First-principles data

With r2SCAN+rVV10, we obtain for the reaction CH3* + H* → CH4(g) (recombinative desorption) at two bonded surface atoms (Ga-CH3 and N-H) on otherwise clean GaN(10-10), with one Mg atom in the nearest like top site that isn't bonded to the site (1.32 nm² cell) a zero-point energy correction to the activation energy of -0.15 eV and a ZPE contribution to the reaction energy, taken to the separated products of -0.07 eV.
With HSE06 on r2SCAN geometries, we obtain for an O atom (bonded to 3 In and 1 Zn; to 1 In, 1 Ga and 1 Zn without the defect; 3.32 Å from the defect) at interstitial H (charge -1; as a hydroxyl; nearest metals Zn at 2.6 Å, Zn at 2.7 Å, In at 3.0 Å, Ga at 3.5 Å and In at 3.8 Å) in amorphous InGaZnO4 with a low mass density of 4.75 g cm⁻³ (remark: such values missed their lab check; a learned potential made the glass; the structure isn't a minimum in HSE06; metals trap two of the electrons, and in HSE06 such forms are almost never as stable as charge +1; includes a lasting rearrangement of the glass) a ¹⁷O NMR quadrupolar coupling parameter C_Q of 1.65 MHz.
With binary-encounter-Bethe (BEB) theory on G0W0 levels//ωB97X-D3(BJ), we obtain for gaseous ZrFCl3 (name: trichlorofluorozirconium) (remark: not checked against measurements) a peak value of the total electron ionisation cross-section Q_ion of 14.8 Å² and an electron ionization (EI) cross-section peak energy of 76 eV.
Calculations on a Ga atom (neighbours O at 1.85, 1.89 and 1.94 Å; H at 1.56 Å; nearest metal In at 3.02 Å; 1.56 Å from the defect) at an O vacancy holding one H (charge +1; as H on metal; the missing O was bonded to 3 Ga; nearest metals Ga at 1.6 Å, Ga at 2.8 Å, Ga at 2.9 Å, In at 3.1 Å and Ga at 3.5 Å) in amorphous indium gallium oxide with an atomic In:Ga ratio of 1:2 with LAK on r2SCAN geometries (remark: such values missed their lab check; a learned potential made the glass) yield a ⁷¹Ga quadrupolar coupling constant C_Q of 29.9 MHz and a ηQ of 0.73.
With r2SCAN+rVV10, we obtain for (Zn, Ti) co-doped layered hexagonal AlN with 16.7% Zn and 16.7% Ti on the cation sites, layers held flat (clamped to the wurtzite phase's (0001) plane at 0% biaxial strain, one quasi-random Al32Zn8Ti8N48 cell) an effective CN of N of 3.5 and a mean bond distance of N to its bonded neighbours of 1.854 angstrom.
With r2SCAN+rVV10, we obtain for the reaction O-H* + BCl3 → O-BCl2* + HCl (first ligand exchange) on hydroxylated monoclinic HfO2 (-111) with terminal OH, bridging OH and H2O densities of 2.3, 2.3 and 2.3 nm⁻² respectively (1.31 nm² cell) (remark: this method missed its lab check on barriers; a lower path may exist; other bonds change too) an activation energy from the adsorbed state of 1.19 eV and a transition-state energy relative to the separated reactants of -1.02 eV.
Calculations on the Sc-vacancy pair (Sc_Si–V_C) in 4H-carborundum (4H polytype, charge -1, on the C site with 4 Si at 1.88 to 1.90 Å and the Si site with 4 C at 1.88 to 1.89 Å) with DFT-r2SCAN (remark: such values missed their lab check; the ground state's spin is unsure) yield an initial-state C 1s core-level binding energy shift relative to the pristine crystal, averaged over 2 atoms at 2.6 Å from the defect center (lower value of 2 inequivalent site types at that distance) of -1.25 eV, an initial-state C 1s core-level binding energy shift relative to the pristine crystal for an atom 2.6 Å from the defect center (higher value of 2 inequivalent site types at that distance) of -1.14 eV, an initial-state C 1s BE shift vs. pristine bulk (one atom, 2.9 Å from defect center) of -0.30 eV, an initial-state C 1s BE shift vs. pristine bulk (one atom, 3.0 Å from defect center) of 0.21 eV, an initial-state C 1s BE shift vs. pristine bulk (one atom, 3.1 Å from defect center) of 0.20 eV and a C 1s core-electron binding energy shift ΔCEBE referenced to defect-free bulk (initial-state model, mean of 2 atoms at a distance of 3.7 Å from the defect centre) of -0.11 eV.
With HSE06 ΔSCF on r2SCAN+rVV10 geometries, we obtain for a B atom (bonded to 3 Cl, and to O of the surface) of intact adsorbed BCl3 on α-quartz SiO2(10-10) (vicinal silanol density 7.6 nm⁻²) (coverage 0.76 per nm²) (remark: its lab check passed, but had no case like this) an EB(B 1s) (adsorbate-free surface E_vac = 0, calibrated to one experimental line) of 198.92 eV.
Calculations on an O atom (bonded to 1 Si at 1.58 Å and 1 Hf at 2.07 Å with an angle of 97°; 4.7 Å from the defect's centre; 0.5 Å into the amorphous SiO2 from the interface) at an O vacancy (charge -2; 3.0 Å into the orthorhombic Hf0.5Zr0.5O2 from the interface) in a stack of interface model of orthorhombic Hf0.5Zr0.5O2(100) on a-SiO2 with DFT-HSE06 (remark: one small model of the interface; the alloy is an ordered stand-in) yield a q_O (IAO, ground state) of -0.88 e.
With PBE0-D3(BJ)//ωB97X-D3(BJ), we obtain for the gas-phase ligand exchange PtF6 + Ga(CH3)3 → Pt(CH3)F5 + Ga(CH3)2F (remark: not checked against measurements; a species has a lower, rearranged form; strong spin-orbit coupling is left out; a species is a high-lying triplet, not what would really form) a ΔHr(T = 298 K) of -225.0 kJ mol⁻¹.
Calculations on the gas-phase ligand exchange Ni(dmap)2 + SiH(CH3)3 → NiH(dmap) + Si(CH3)3(OCH(CH2N(CH3)2)(CH3)) (dmap: 1-dimethylamino-2-propoxide) with transition-state theory with Eckart tunneling on PW6B95-D3(BJ)//ωB97X-D3(BJ) (remark: not checked against measurements; needs a change of spin, so may be far slower; another path, which needs no crossing of spins, may set the rate) yield a log10 of the triplet-channel high-pressure limiting rate coefficient in cm³ molecule⁻¹ s⁻¹ at 100 °C of -20.9, a log10 of the triplet-channel high-pressure limiting rate coefficient in cm³ molecule⁻¹ s⁻¹ at 200 °C of -19.6, a log10 of the triplet-channel high-pressure limiting rate coefficient in cm³ molecule⁻¹ s⁻¹ at 300 °C of -18.8 and a log10 of the triplet-channel high-pressure limiting rate coefficient in cm³ molecule⁻¹ s⁻¹ at 400 °C of -18.2.
Calculations on HCl adsorbed on Si-terminated NiSi2(111) precovered with 15.6 Ni per nm² (1.15 nm² cell) with r2SCAN+rVV10//rev-vdW-DF2 (remark: the same calculation in rev-vdW-DF2 missed its lab check on clean surfaces) yield an adsorption energy (negative values indicate binding) of -0.51 eV.
Calculations on gaseous GaMe3(thf) (name: trimethyl(tetrahydrofuran)gallium) with ωB97M-V//ωB97X-D3(BJ) (remark: not checked against measurements; the ion is at best metastable; a dipole-bound anion wouldn't show in this basis) yield an AEA (anion consists of loosely bound fragments) of -0.57 eV.
Calculations on the etch step (*Ge)SiBr3 + HF(g) + H2O(g) → *GeH + H2O(g) + SiBr3F(g) (HF breaking the last Si-Ge back bond, with H2O as the proton's relay) on Ge(111), with one H on each top Ge atom (1.25 nm² cell) with RPBE//r2SCAN+rVV10 (remark: r2SCAN+rVV10 missed its lab check on barriers; a higher saddle may lie on the way; the saddle covers only a later part of the step; the saddle covers only part of the step) yield a reverse barrier from the adsorbed products of 2.43 eV.
Calculations on the Si-Zn pair (Si_Al–Zn_Al) in sapphire (aluminum(III) oxide) (charge -1, spin 1/2, about C1 symmetry, nucleus: Al with 6 O at 1.84 to 1.97 Å, 3.37 Å from the atom with the most spin) with DFT-HSE06 (remark: this charge is never the stable one) yield an aluminum-27 nuclear quadrupole coupling eQV_zz/h of 2.62 MHz, a quadrupolar asymmetry parameter ηQ of 0.45, a Voronoi atomic spin population ρ of 0.005 electrons, a Ns↑ − Ns↓ in the atom's PAW sphere of 0.002 electrons, a Np↑ − Np↓ in the atom's PAW sphere of 0.002 electrons and an atomic d spin population ρd (PAW sphere) of 0.001 electrons.
Calculations on O2 adsorbed on the MeCp-precovered Ir(211) surface (1.6 MeCp/nm²) (1.82 nm² cell) with r2SCAN+rVV10//rev-vdW-DF2 (remark: the same calculation in rev-vdW-DF2 missed its lab check on clean surfaces; an adsorbed state may be short-lived) yield an adsorption energy (negative values indicate binding) of -2.61 eV.
With r2SCAN+rVV10, we obtain for the reaction Ge-Se + NH3 → Ge-NH2 + H-Se of one molecule with one Ge-Se bond in amorphous phase of GeSe (at one 2.51 Å bond picked for a low product, with the attacked Ge bonded to 3 Se, and the leaving Se to 2 Ge at an angle of 101° to the bond, with the molecule beside it, before it reacts) (remark: a learned potential made the glass) a Ge–Se distance (attacked atom to leaving atom) of 2.55 angstrom, an internuclear distance r between the attacked germanium and the nitrogen of the attacking molecule of 2.14 angstrom, a separation between the incoming molecule's N and the transferred H of 1.03 angstrom and an internuclear distance r from the migrating H to the leaving-group Se of 2.87 angstrom.
Calculations on a Pt-for-Ga substitution (Pt_Ga) in zinc-blende gallium monoarsenide (charge +1, spin 1, about Cs symmetry, nucleus: Pt with 4 As at 2.42 to 2.44 Å, part of the defect and with the most spin) with r2SCAN on HSE06 geometries (remark: the ground state is unsure; sensitive to the k-mesh) yield a Voronoi atomic spin population ρ of 0.587 electrons.
Calculations on an unsupported (0001) film of hexagonal (P-3m1) La2O3, 6 cation layers thick (indexed on a 3.9 × 3.9 × 6.1 Å cell, 2×2 cell, bare, doped with 1 Y for La per 53 Å² cell, dopants in the second cation layer) with r2SCAN+rVV10 (remark: not checked against measurements) yield a dopant-induced mean bond-vector change of cation layer 1 (layers counted from the face near the dopants) of 0.24 angstrom, a dopant-induced mean bond-vector change of cation layer 2 (layers counted from the face near the dopants) of 0.20 angstrom, a dopant-induced mean bond-vector change of cation layer 3 (layers counted from the face near the dopants) of 0.04 angstrom, a dopant-induced mean bond-vector change of cation layer 4 (layers counted from the face near the dopants) of 0.02 angstrom, a dopant-induced mean bond-vector change of cation layer 5 (layers counted from the face near the dopants) of 0.01 angstrom and a dopant-induced mean bond-vector change of cation layer 6 (layers counted from the face near the dopants) of 0.01 angstrom.
Calculations on Ga on Sn's site beside a vacancy of S in free-standing monolayer 1T-SnS2 with dielectric-dependent range-separated hybrid r2SCAN (remark: the defect holds the carrier little better than the perfect sheet does; such values missed their lab check) yield a (+2/+1) CTL above the VBM of 0.02 eV, a (+2/+1) CTL below the CBM of 3.57 eV and a Fermi-level position of the +2/+1 charge-state transition, with the vacuum level as zero of -8.01 eV.
With transition-state theory on PBEsol, we obtain for an isolated Cl atom adsorbed on the basal plane of single-layer 1T-ZrS2 (remark: the same calculation in r2SCAN+rVV10 missed its lab check on barriers; the prefactor is assumed, and may be tenfold off) a per-path rate constant for hopping in the lowest-barrier direction at 25 °C of 850000 s⁻¹, a per-path rate constant for hopping in the lowest-barrier direction at 100 °C of 2.6e+07 s⁻¹, a per-path rate constant for hopping in the lowest-barrier direction at 250 °C of 1.3e+09 s⁻¹ and a per-path rate constant for hopping in the lowest-barrier direction at 400 °C of 1.3e+10 s⁻¹.
With HSE06 on r2SCAN geometries, we obtain for an In atom (bonded to 5 O; 3.32 Å from the defect) at an O vacancy (charge 0; the missing O was bonded to 4 Zn; nearest metals Zn at 1.6 Å, Zn at 1.8 Å, Zn at 1.8 Å, Zn at 2.2 Å and Zn at 2.7 Å) in amorphous indium zinc oxide with an atomic In:Zn ratio of 1:5 (remark: such values missed their lab check, which had only other elements; a learned potential made the glass; it may ionize in a larger cell; the sign means little, as η is near 1) a ¹¹⁵In NMR quadrupolar coupling parameter C_Q of -156 MHz.
Calculations on the C-C pair (C_O–C_O) in ordered Hf0.5Zr0.5O2 (Pc) (polar orthorhombic phase, Hf and Zr in alternate (001) planes, charge +4, at a 4-fold site of O, C1 symmetry, local vibrational mode: the 4th highest of 4) with DFT-r2SCAN (remark: its lab check passed, but had no case like this; the structure may be metastable in r2SCAN; may lie within the host's longitudinal optical band) yield a Δω_harm (¹²C→¹³C at both defect C atoms) of -14.5 cm^-1.
With r2SCAN on HSE06 geometries, we obtain for the Al-Al pair (Al_Si–Al_Si) in sinoite (disilicon dinitride oxide) (charge +1, spin 3/2, about C1 symmetry, nucleus: Al with 1 O at 1.68 Å and 3 N at 1.80 to 1.90 Å, part of the defect, 1.86 Å from the atom with the most spin) (remark: the isotropic part lacks core polarization) a ²⁷Al Fermi contact coupling A_iso of -14.7 MHz and a b(²⁷Al) = (A∥ − A_iso)/2 of 0.23 MHz.